Calculated properties

Within PBEsol, SrGaTaO5 (C2/c) is found to have a calculated minimum direct energy gap of 3.621 eV.

Na6Si2O7 (P2/c) (+2% biaxial strain in the (001) plane) was studied in GW (G₀W₀@r2SCAN), where its calculated minimum direct energy gap equals 6.194 eV.

Ga₄NP₂As (Pmm2) was studied in r2SCAN0, where its calculated minimum direct energy gap equals 1.902 eV.

LuScCu₂O₂Se₂ (P4mm) (-4.5% strain along the [110] axis, no transverse cell relaxation) was studied in HSE06, where its calculated minimum direct energy gap equals 2.567 eV and its median of the optical transition energies equals 6.527 eV.

Ir₂Sn₂SeS (Pc) was studied in TPSSh, where its calculated minimum direct energy gap equals 1.365 eV.

Within PBEsol+D3(BJ), C3H8ClNO4 (P21/c) (at 3 GPa) is found to have a calculated minimum direct energy gap of 6.664 eV.

Within r2SCAN+D3(BJ), C₁₂F₈N₄S₂ (C2/m) (pressurized to 3 GPa) is found to have a calculated minimum direct energy gap of 0.540 eV.

Within HSE06, titanium dioxide (TiO₂) (Ama2) (in the GeO₂ lattice) is found to have a calculated minimum direct energy gap of 5.855 eV and a median of the optical transition energies of 8.637 eV. In the lab, unstrained TiO2 (anatase, I41/amd) shows a smallest direct gap of 3.5 eV.

MgCdZnHgTe₄ (Pmm2) (uniaxially strained by +2% along [010]) was studied in TASK, where its calculated minimum direct energy gap equals 1.685 eV.

Within LDA, Pb₄Mg₂Se₅Te (P3̄m1) (+2.4% biaxial strain parallel to (112̄0)) is found to have a calculated minimum direct energy gap of 0.452 eV.

Within r2SCAN, LiAgIn₂Se₄ (I4̄) is found to have a calculated minimum direct energy gap of 1.277 eV.

Within HSE06, Cd₃Zn₃TeS₃Se₂ (Cm) is found to have a calculated minimum direct energy gap of 1.728 eV.

wurtzite gallium arsenide (P6₃mc) was studied in PBEsol, where its calculated minimum direct energy gap equals 0.385 eV. In the lab, GaAs (F-43m) shows a band gap of 1.4 eV (300 K).

LiBa4Bi3O12 (Im-3m) (-2% uniaxial strain along [111]) was studied in optB88-vdW, where its calculated minimum direct energy gap equals 0.762 eV.

Sc₂Ti₂O₇ (Fd3̄m) (pressurized to 8 GPa) was studied in DD-r2SCANH, where its calculated minimum direct energy gap equals 4.220 eV.

Within PBEsol+D3(BJ), Ga₃BP₄ (I4̄2m) (pressurized to 12 GPa) is found to have a calculated minimum direct energy gap of 0.887 eV.